Computed values

In4GaAs2Sb3 in No. 44, (100)-oriented surface, 6.7 Å slab by r²SCAN → IP 4.84 eV
Si2CGe in No. 35, neutral C vacancy (site 2 of 2), supercell of 32 atoms by optB88-vdW → DOS near EF (about ±0.4 eV) 0.107 states/eV per atom
AuBe5-type UPt5 by HISS → DOS near EF (about ±0.4 eV) 0.865 states/eV per atom, degree of spin polarisation around EF 51.75 %, highest spin magnetic moment among all atomic sites 2.223 Bohr magnetons
intermetallic Ba4Zn2In in No. 166, (10-11)-oriented surface, 14.6 Å slab by PET-OMAD-S (machine-learned potential) → surface energy γ 0.34 J/m^2
ZrB12 in Fm-3m, (001) surface, 7.4 Å film by r2SCAN+SOC → calculated electronic band gap 0.00 eV [measured: bulk ZrB12 (Fm-3m): band gap 0 eV (a metal, no gap)]
Sc2ZnVO6 in P1 by HISS → calculated ε(lowest unoccupied) − ε(highest occupied) 4.091 eV, highest spin magnetic moment among all atomic sites 0.820 Bohr magnetons
ZrCoSi in P4/nmm, Al substituting for Si, 1 in 8 by r2SCAN+rVV10 → DOS near EF (about ±0.4 eV) 0.650 states/eV per atom
hafnium iron selenide Hf6FeSe2 in No. 157 by GGA-PBEsol → DOS near EF (about ±0.4 eV) 0.672 states/eV per atom
Ga6Al4P8SbAs in No. 6 by B3LYP (remark: doubtful: it includes the strain energy of another functional's geometry) → ΔH_mix relative to Ga3Al2P4As (R3m) and Ga3Al2P4Sb (R3m) 1.263 meV per atom
intermetallic MgAgCu2 in No. 119, neutral Ag vacancy, 32-atom host supercell, chemical potentials taken from the elemental phases by GGA-PBEsol → defect formation energy 1.05 eV
zirconium oxide Zr3O in No. 163 by WC (remark: doubtful: it includes the strain energy of another functional's geometry) → enthalpy of formation -1.52 eV per atom
strontium silver telluride SrAg2Te2 in No. 15, (010)-oriented surface, 8.8 Å slab by GGA-PBEsol → surface energy γ 0.46 J/m^2